Computed values

With PBEsol, we obtain for a hafnium substitutional on vanadium (Hf_V) in Cr3Si-type AuV3 (1 of 24 replaced) (remark: doubtful) a net spin moment of the cell of 2.76 μB.

Calculations on an arsenic substitutional on selenium (As_Se) (next to 3 Sn) in SnHfSe4 (P-3m1) (1 of 16 replaced) with rev-vdW-DF2 (remark: doubtful: the moment doesn't fit the electron count, so bands are partly filled on this k-mesh) yield a net spin moment of the cell of 0.568 μB and a largest spin moment on one atom of 0.113 μB.